4H-CSi, carbon–chlorine defect pair (C_Si–Cl_C), 4H polytype, charge +2, spin 1/2, on the hexagonal site of Si and the quasi-cubic site of C, about Cs symmetry, nucleus: Si with 4 C at 1.90 to 1.98 Å, 3.2 Å from the atom with the most spin; HSE06 hybrid DFT; net spin on the atom (in its Voronoi cell): 0.041 electrons; net s spin on the atom (in its PAW sphere): 0.013 electrons; net p spin on the atom (in its PAW sphere): 0.018 electrons
SiH2I2 adsorbed on Ni/Si-terminated NiSi(111) precovered with 1.3 iPr-amd per nm², 1.54 nm² cell, iPr-amd: N,N'-diisopropylacetamidinate; rev-vdW-DF2 (remark: this method missed its lab check on clean surfaces; an adsorbed state may be short-lived); adsorption energy (negative if bound): -0.63 eV
initially clean Al(100) after adsorption of 0.8 S atoms per nm², reaction H2S(g) → S(surface) + H2(g), 1.27 nm² supercell; rev-vdW-DF2//r2SCAN+rVV10 (remark: r2SCAN+rVV10 missed its lab check); mean reaction energy (from zero up to this coverage): -1.71 eV
polar orthorhombic (Pca21) Hf0.5Zr0.5O2 with Eu on 12.5% of the cation sites and compensating vacancies on 3.12% of the O sites, stress-free, one Hf14Zr14Eu4O62 SQS, monodomain, 1 = long axis, 3 = polarization direction with fluorite as the nonpolar reference; HSE06 hybrid DFT (remark: not checked against measurements); piezoelectric constant e33: -0.63 C/m²; piezoelectric constant e31: -0.49 C/m²; piezoelectric constant e32: -1.07 C/m²; piezoelectric constant e15: 0.11 C/m²; piezoelectric constant e24: 0.63 C/m²
monoclinic HfO2 (P21/c), S on O's site next to Sc on Hf's site, in its lowest form at each charge; DD-r2SCAN (remark: not checked against measurements); lowest principal value of the elastic dipole (positive if it expands the crystal) (charge +1, Fermi level at the valence band top): 2.9 eV; middle principal value of the elastic dipole (positive if it expands the crystal) (charge +1, Fermi level at the valence band top): 10.8 eV; highest principal value of the elastic dipole (positive if it expands the crystal) (charge +1, Fermi level at the valence band top): 15.5 eV
elementary step AlI3* → AlI2* + I* on Al3Sc(111) (Al/Sc termination, Br precoverage 7.7 nm⁻²), supercell area of 1.16 nm²; rev-vdW-DF2 (remark: this method missed its lab check on clean surfaces' barriers; it binds differently on the clean surface); energy of the transition state less that on the clean surface, both relative to the gas: 3.18 eV
gaseous BCl2(hfac), name: dichloro(hexafluoroacetylacetonato)borane; binary-encounter-Bethe (BEB) theory on Hartree-Fock orbitals with an ωB97M-V threshold (remark: not checked against measurements); electron-impact ionization rate coefficient (Maxwellian electrons, kT = 2 eV): 1.9e-16 m³/s; electron-impact ionization rate coefficient (Maxwellian electrons, kT = 3 eV): 2e-15 m³/s; electron-impact ionization rate coefficient (Maxwellian electrons, kT = 5 eV): 1.6e-14 m³/s; electron-impact ionization rate coefficient (Maxwellian electrons, kT = 10 eV): 1e-13 m³/s
B2Ti (P6/mmm), interstitial vanadium diffusion; r2SCAN meta-GGA; Bader charge of V (at the transition state): 0.54 e; magnetic moment of V (at the transition state): 0 μB; relaxation volume (at the transition state): 19.9 Å³; shortest V-B distance (at the transition state): 1.88 Å; shortest V-Ti distance (at the transition state): 1.96 Å
amorphous In-Ga-Zn oxide (In:Ga:Zn = 3:2:1), O atom (bonded to 3 In and 1 Ga; 3.38 Å from the defect) at interstitial H (charge -1; as H on metal; nearest metals Ga at 1.6 Å, Ga at 2.9 Å, In at 3.0 Å, Zn at 3.5 Å and Ga at 3.5 Å); HSE06 on r2SCAN geometries (remark: such values missed their lab check; a learned potential made the glass; usually not the lowest form at this charge); quadrupole coupling C_Q of ¹⁷O: 3.91 MHz
monoclinic ZrO2 (P21/c), La on Zr's site next to interstitial H, in its lowest form at each charge; r2SCAN meta-GGA (remark: not checked against measurements); lowest principal value of the elastic dipole (positive if it expands the crystal) (charge 0): 16.2 eV; middle principal value of the elastic dipole (positive if it expands the crystal) (charge 0): 22.0 eV; highest principal value of the elastic dipole (positive if it expands the crystal) (charge 0): 23.8 eV
rutile SnO2 (P42/mnm), Zn on Sn's site next to interstitial H, charge 0, spin 1/2, about C1 symmetry, nucleus: H with 1 O at 0.98 Å, part of the defect, 2.97 Å from the atom with the most spin; r2SCAN on HSE06 geometries; isotropic ¹H hyperfine coupling a: -0.07 MHz; axial ¹H hyperfine coupling b (A∥ = a + 2b): 2.25 MHz; net spin on the atom (in its Voronoi cell): -0.001 electrons
HfF4(100) plus one HfF4 unit, reaction Hf(OCH3)4* → Hf(OCH3)4(g) at the added Hf atom (originally bonded to 6 F), 1.52 nm² supercell; RPBE//r2SCAN+rVV10 (remark: not checked against measurements); desorption energy of the etch product: -0.67 eV
pristine (111) facet of Ir, ordered monolayer of the thiol C12H10S (R-SH → RS* + ½ H2, R = biphenyl-4-yl); rev-vdW-DF2 (remark: this kind of calculation missed its lab check); packing density with the lowest energy per molecule (out of 3.93, 4.49 and 5.24): 3.93 molecules/nm²
the reaction CH2CO* → CH2* + CO* on Si-terminated MnP-type RhSi(011) (axes b < a < c) precovered with 15.2 Si per nm², 1.58 nm² cell; optB88-vdW//rev-vdW-DF2 (remark: not checked against measurements; an adsorbed state may be short-lived; the surface itself rearranges); reaction energy (each species adsorbed separately): 0.11 eV
amorphous 10:1:1 indium-gallium-zinc oxide, In atom (bonded to 6 O at 2.04 to 2.35 Å), non-defective cell, melt-quench realization 6; LAK on r2SCAN geometries (remark: such values missed their lab check, which had only other elements; a learned potential made the glass; the sign means little, as η is near 1); quadrupole coupling C_Q of ¹¹⁵In: 264 MHz
beta-Ga2O3 (010) (clean surface), O atom (bonded to C, and to 2 Ga of the surface) of intact adsorbed acetic acid, coverage 0.73 × 10¹⁴ cm⁻²; r2SCAN ΔSCF on r2SCAN+rVV10 geometries (remark: not checked against measurements; the surface is metastable, as it has a lower form; at best metastable, as a reacted form is lower; a bond of the surface opens); core-level O 1s binding-energy shift (relative to O bonded to C in gaseous AcOH): -0.87 eV; initial-state part of the O 1s shift (relative to O bonded to C in gaseous AcOH): 1.44 eV; final-state (screening) part of the O 1s shift (relative to O bonded to C in gaseous AcOH): -2.31 eV